DFT results

compound & symmetry & case & method & result & experiment \\
\hline
Ba2PdHO2 & Immm & (110) surface & r2SCAN+rVV10 & surface energy 0.72 J/m2 & - \\
beta-TaON & P21/c & - & HSE06 & calculated band gap 3.15 eV & band gap = 2.5 eV \\
CoNb$_4$Te$_4$ & I4/m & - & LDA & volume 20.8 Å³/atom & - \\
Ca$_2$Ta$_8$C$_9$ & R-3m & - & revTPSS & density 11.50 g/cm³; states at Fermi level 0.34 per eV per atom & - \\
ZnNiF$_6$ & R-3 & - & r2SCAN+rVV10 & net magnetic moment 0.00 μB/atom & - \\
CaSnF6 & P-31c & - & rev-vdW-DF2 & net magnetic moment 0.00 μB/atom & - \\
Ba$_2$ZnO$_2$F$_2$ & Cmce & (100)-oriented surface & HSE06, with the vacuum from r2SCAN & ionisation energy by HSE06 at the most stable face 3.01 eV; electron affinity by HSE06 -0.06 eV & - \\
Cu$_2$TiO$_3$ & Pccm & - & r2SCAN & volume 14.7 Å³/atom & - \\